Simulation summary

With HSE06@PBE, we obtain for a sheet of W2MoS6 [Cm] (1 layer) a theoretical direct band gap of 2.450 eV.